[DLPNO-CCSD(T)/CBS//B3LYP-D4 plus ωB97M-V/SMD solvation] aqueous reaction in which H2O2 oxidizes SiHF2-H at its Si–H bond, 3 more waters included explicitly, 1 mol dm⁻³ etchant, oxidation proceeds stepwise (remark: this method missed its lab check; the change with temperature is unreliable): per-bond log10 TST rate (rate in s⁻¹) for 1 M etchant at T = 80 °C = -1.6
[r²SCAN-D4/SMD//B3LYP-D4] breaking of the Ge-O bond in a cluster model of GeO2, GeCl(OH)2-OGeH3, by HF with H3O⁺ participation in the aqueous phase, reactants plus 3 explicit H2O, preformed etchant complex conc. 1 M, associative mechanism (remark: this method missed its lab check; the change with temperature is unreliable): log10 of the per-bond transition state theory rate in s⁻¹ at 80 °C with 1 M preformed etchant complex = 5.9